We ran HSE06 on Ba2TeS4 (space group P21/m, monoclinic) and found that its calculated widest gap near the Fermi level is 2.227 eV and its calculated gap between filled and empty levels is 2.227 eV.

As measured, HfS3 (P21/m) has an optical gap of 2.8 eV (ZrSe3 type, optical absorption). When hafnium sulfide (HfS3) (space group P21/m, monoclinic) is calculated with DD-PBE0, the calculated widest gap near the Fermi level is 2.007 eV and the calculated gap between filled and empty levels is 2.007 eV.

When a thin (101)-oriented layer of iron cobalt silicide (Fe4CoSi) (about 11 Å thick, orientation given in the ordered crystal's axes, with manganese in place of the outermost iron) is calculated with PBEsol, the magnetic moment is 1.80 μB/atom.

When Ba-site Ca (next to 6 Au and 12 Pt) in Ba2Pt5Au5 intermetallic (space group Pmmm, orthorhombic) (substituted fraction x = 1/4) is calculated with HSE06, the substitution energy is 0.26 eV.